Calculated properties

Task: estimate the hybrid DFT (HSE06) result for the point defect Hf(i) in silicon-I (charge +2, spin 1, about C3v symmetry, nucleus: Si with 4 Si at 2.35 to 2.36 Å, 5.96 Å from the atom with the most spin, mean of 3 alike) (remark: the ground state is unsure).
Answer: spin-up minus spin-down electron count in the atom's Voronoi cell 0.006 electrons, net s-electron spin within the atom's projector augmented-wave sphere 0.001 electrons and site-projected net spin of p character (PAW sphere) 0.002 electrons